Computed values

Q: What does DFT (PBEsol) give for triclinic Rh3Ga5 (No. 2) (r2SCAN structure, axes a < b < c)?
A: The resistivity-mean free path product ρλ in the constant-λ approximation (from the orientationally averaged conductivity) is 42.5 ×10⁻¹⁶ Ω m².

Q: What does DFT (PBEsol) give for orthorhombic CaPdAl (No. 57) (r2SCAN structure, axes c < a < b)?
A: The a-axis ρ₀λ figure of merit in the constant-mean-free-path approximation is 37.5 ×10⁻¹⁶ Ω m², the ρ₀λ product along b (constant mean free path approximation) is 12.7 ×10⁻¹⁶ Ω m², the (ρ₀λ)_c, constant mean free path is 20.3 ×10⁻¹⁶ Ω m² and the resistivity-mean free path product ρλ in the constant-λ approximation (from the orientationally averaged conductivity) is 19.4 ×10⁻¹⁶ Ω m².